DFT results

crystal  system  method  shortest bond from adsorbate Br to surface W [Å]
atomic Br adsorbed on bare W(110)  coverage 0.88 per nm²  vdW-DF2  2.73